rock-salt CaO supercell with 8 of its 16 Ca atoms replaced by Be, one SQS supercell, lattice and ions fully relaxed; r2SCAN+rVV10 (remark: not checked against measurements; the rock-salt cell is probably only metastable; the rock-salt cell is partly reconstructed); total energy referenced to 0.5 NaCl-type CaO plus 0.5 wurtzite-type BeO: 390.2 meV per formula unit